Simulation summary

crystal	symmetry	theory	remark	heat of formation [eV per atom]
RbSi (rubidium monosilicide)	P3m1, no. 156	DFT-LDA	doubtful: it includes the strain energy of another functional's geometry	0.05
Ga₆As₅N	P31m, no. 157	r2SCAN+rVV10	-	-0.39
CaAu₂Si₂	I4/mmm, no. 139	RPA@r2SCAN	-	-0.39
Na₂Li₄AsSb	Pmm2, no. 25	GGA-PBEsol	-	-0.55
Sr3ZnO4	Cmmm	GGA-PBEsol	-	-2.33
B₇N₆As	R3m, no. 160	GGA-PBEsol	-	-0.90
chalcopyrite BeGeP₂	-	r²SCAN	-	-0.34
LaAu₅F₈	I4̄m2, no. 119	HSE	-	-1.57